Simulation summary

The etch step (*O)3SiH + HF(g) + H2O(g) → (*O)2SiHF + *OH + H2O(g) (HF breaking the Si-O back bond, with H2O as the proton's relay) on α-cristobalite SiO2(101) with 4.9 Si-H per 100 Å² (1.63 nm² surface cell) was studied in HSE06-D3(BJ)//r²SCAN+rVV10 with a ωB97M-V cluster correction (remark: not checked against measurements), where its energy of co-adsorption of both molecules prior to reaction (exothermic negative) equals -0.74 eV, its ΔE_rxn with reactants and products at infinite separation equals 0.09 eV and its adsorbed product complex energy with respect to the isolated reactants equals -0.38 eV.
The etch step (*N)2(*NH)Si(NH2) + HF(g) + H2O(g) → (*N)2SiF(NH2)···*NH2 + H2O(g) (HF adding across the Si-N back bond (to *NH), with H2O as the proton's relay) on β-Si3N4(0001) terminated with 6.0 NH2/nm² and 6.0 NH/nm² (1.50 nm² surface cell) was studied in RPBE//r²SCAN+rVV10 (remark: not checked against measurements), where its E_ads of both molecules together before reaction (negative if bound) equals -0.67 eV, its ΔE (separated reactants → separated products) equals 1.05 eV, its E_rxn at the best site found, isolated reactants to isolated products equals 0.87 eV and its final-state energy before desorption, relative to the separated reactants equals 0.85 eV.